MACE-MPA-0 (machine-learned potential) run on ScNbS4 (C2/m) finished: mean atomic volume = 24.7 Å3/atom
PBEsol run on NbTi3 (I4/mmm, #139) finished: mean atomic volume = 16.8 Å3/atom